{"formula": "Pd2P", "sg": "Fm-3m", "xc": "PBEsol", "bulk modulus [GPa]": 183}
{"formula": "MgYPdAu", "sg": "F-43m", "case": "(110) surface, 11.9 Å film", "xc": "r2SCAN", "work function [eV]": 3.4}
{"formula": "CoPt2Ni", "sg": "P4/mmm", "case": "(110) surface, 7.5 Å film", "xc": "PBEsol+DMFT", "largest lasting moment of a d shell in the paramagnet [μB]": 1.859, "largest instantaneous moment of a d shell [μB]": 2.004}
{"formula": "Sc2Al3N5", "sg": "Imm2", "case": "neutral point defect Va_N (next to 3 Al and 1 Sc), supercell size: 50 atoms", "xc": "r2SCAN", "mean outward shift of the defect site's first shell of neighbours [Å]": 0.040, "largest shift of a host atom [Å]": 0.120}
{"formula": "AgAl6", "sg": "I4/mmm", "case": "neutral point defect Va_Al (site 1 of 3), supercell of 35 atoms, under silver-rich conditions", "xc": "r2SCAN", "formation energy [eV]": 0.8}
{"formula": "TiV2NiSi2", "sg": "R-3m", "case": "neutral Ni vacancy, 24-atom cell", "xc": "HSE06", "density of states within about 0.4 eV of the Fermi level [states/eV per atom]": 0.649}
{"formula": "SrUO4", "sg": "R-3m", "xc": "PBEsol+U", "volume [Å³ per atom]": 14}
{"formula": "Nb", "case": "film with its surfaces parallel to the (001) planes, ca. 14 Å thick, outermost niobium exchanged for tantalum", "xc": "HSE12", "density of states within about 0.2 eV of the Fermi level [states/eV per atom]": 0.818}
{"formula": "CaY2Zn2", "case": "film with its surfaces parallel to the (100) planes, ~12 Å thick, indexed on the ordered crystal's axes, outermost Y replaced by Sc", "xc": "HSE06", "work function [eV]": 3.4}
{"formula": "CdHg3S4", "sg": "Amm2", "xc": "LDA", "remark": "doubtful: it includes the strain energy of another functional's geometry", "energy of mixing from HgS and CdS in the P42/mnm structure [meV/atom]": 3.239}
{"formula": "Cs2SrSn2Se4", "sg": "C2/m", "xc": "r²SCAN+D3(BJ)-ATM", "mean electron effective mass [electron masses]": 0.36}
{"formula": "MnPtTe4", "sg": "P2/m", "xc": "HSE06", "largest spin moment on one atom [μB]": 3.809}